Computed values

monoclinic gallia, Cl_O-Ca_Ga associate, charge 0, on the Ga site with 6 O at 1.94 to 2.07 Å and the O site with 3 Ga at 1.84 to 1.94 Å, atom: Cl with 2 Ga at 2.24 to 2.39 Å, 1 Ca at 2.55 Å and 3 O at 2.74 to 2.85 Å, part of the defect; HSE06 ΔSCF on r2SCAN geometries (remark: such values missed their lab check, which had only other elements); core-level Cl 2p binding-energy shift (relative to Cl on O's site at charge +1): -0.49 eV